rev-vdW-DF2 run on 4H-SiC(0001), with one OH on each top Si atom, ordered monolayer of the aminosilane C12H29NSi (O-H* + R-SiMe2(NMe2) → O-SiMe2R* + HNMe2, R = octyl), 2.44 molecules per nm², 1 per cell (remark: not checked against measurements; on the hexagonally stacked one of this polytype's two terraces) finished: reaction energy per molecule relative to the uncoated surface and gas-phase molecules (negative = favorable) = -0.55 eV, energy change per unit area on reaction of the gas with the uncoated surface (negative if energy is released) = -1.4 eV/nm²
optB88-vdW on rev-vdW-DF2 geometries run on clean monoclinic HfO2(001), ordered monolayer of the sulfonic acid C10H5F17O3S (R-SO3H → RSO3* + H*, R = 1H,1H,2H,2H-perfluorodecyl, H* on a surface anion), packing density 3.79 molecules/nm², 1 per supercell (remark: not checked against measurements; the surface may rebuild to a lower form) finished: reaction energy per molecule relative to the uncoated surface and gas-phase molecules (negative = favorable) = -4.23 eV